First-principles data

Pt3Ge2 [Cmcm] by TASK (remark: not checked against measurements; the lattice has imaginary phonons at 295 K in one or more functionals) → ballistic conductance per area (across the (111) plane) 0.675 ×10¹⁵ S/m², ballistic conductance per area (mean over all planes) 0.576 ×10¹⁵ S/m²